- tetragonal Cu₈Se (100) (I4/mmm, No. 139), 3.9 Å thick layer: HSE06 (remark: doubtful: the cells may differ in a second way, such as a distortion that only some of them made, so their differences needn't come from the stated change) work function 3.8 eV
- hexagonal Hf₆PdGa₂ (101̄0) (P6̄2m, No. 189), 20.2 Å thick layer: mBEEF work function 4.1 eV
- orthorhombic TaNiGe (100) (Pnma, No. 62), 12.4 Å thick layer: PBEsol work function 4.9 eV
- tetragonal Ag₄Cu (100) (P4/nmm, No. 129), 8.6 Å thick layer: r2SCAN work function 4.2 eV
- Heusler ZrNi₂In (110), 4.4 Å thick layer: MS-PBEl work function 3.9 eV
- monoclinic W₄Mo₂C₃ (010) (Cm, No. 8), 4.5 Å thick layer: r2SCAN work function 4.3 eV
- SrCoGe2 (R-3m), (11-20) surface, 6.0 Å film: r2SCAN (remark: doubtful: the cell isn't fully relaxed) work function 3.3 eV
- In2S2Se, Sb substituting for Se in a sheet, 25% Sb: PBEsol+D3(BJ) (remark: doubtful) work function 5.9 eV
- tetragonal WRu₃ (100) (I4/mmm, No. 139), 7.6 Å thick layer: r2SCAN+SOC work function 4.7 eV
- monoclinic NbSn₂S₆ (C2/m, No. 12), two-dimensional (2D) nanosheet, 1-layer: rVV10 work function 5.9 eV
- CaPd2GaGe (P4/nmm), (100) surface, 4.2 Å film: r2SCAN work function 3.7 eV
- cubic CuSn₂ (111) (Fm3̄m, No. 225), 18.5 Å thick layer: HSEsol work function 4.3 eV
- tetragonal MnCo₄ (110) (I4/m, No. 87), 3.9 Å thick layer: r2SCAN+rVV10 work function 4.8 eV
- BaCa6 (R-3), (10-10) surface, 9.5 Å film: PBEsol work function 2.7 eV
- Ir₄Co, (0001)-cut slab, film thickness ~11 Å, {111}-oriented with respect to the parent cubic axes, Rh in place of the outermost Ir: r2SCAN work function 5.1 eV
- Mg2YAs2, (11-20) film, about 11 Å thick (on the ordered crystal's own axes), with In for the outermost Mg: r2SCAN work function 3.6 eV
- hexagonal Sc₂SnN (112̄0) (P6₃/mmc, No. 194), 4.9 Å thick layer: r2SCAN work function 2.9 eV
- Ba4LaO5 (I4), (100) surface, 8.5 Å film: HSEsol work function 2.4 eV
- tetragonal YTi₂Ir₂ (100) (I4/mmm, No. 139), 6.3 Å thick layer: r2SCAN+SOC work function 3.9 eV
- TiMo₄S₈Se₂, Fe dopant on a Mo site (Fe_Mo) (site 2 of 4) in a sheet, substituted fraction x = 1/8: r2SCAN (remark: doubtful) work function 5.2 eV
- tetragonal FePt₂Ni (100) (I4̄m2, No. 119), 7.4 Å thick layer: r2SCAN+rVV10 work function 4.9 eV
- monoclinic PdAuAg (100) (C2, No. 5), 6.9 Å thick layer: HSE06 work function 4.9 eV
- RhPt3 (I4/mmm), (100) surface, 5.8 Å film: WC work function 5.6 eV
- orthorhombic Zr₃NbN₃ (001) (Cmcm, No. 63), 9.2 Å thick layer: r2SCAN work function 3.0 eV
- orthorhombic ScRhGe (010) (Pnma, No. 62), 6.2 Å thick layer: PBEsol work function 4.2 eV
- tetragonal YRh₂GaSi (100) (P4/nmm, No. 129), 4.1 Å thick layer: r2SCAN+SOC work function 4.2 eV
- tetragonal La₂ReO₅ (101) (I4/m, No. 87), 9.9 Å thick layer: vdW-DF2 work function 3.4 eV
- EuTiO3Cl, (100) film, about 9 Å thick, with S for the outermost O: PBEsol work function 6.4 eV
- Pt3Cu2In (Cmmm), (010) surface, 12.1 Å film: BEEF-vdW work function 4.9 eV
- HfZrSn (Pnma), (001) surface, 13.6 Å film: HISS+SOC work function 3.1 eV
- Ca3Ag2Zn (P4/mmm), (101) surface, 6.9 Å film: LDA work function 2.5 eV
- hexagonal Ca₅Pb₃ (101̄1) (P6₃/mcm, No. 193), 13.0 Å thick layer: vdW-DF3-opt2 work function 3.1 eV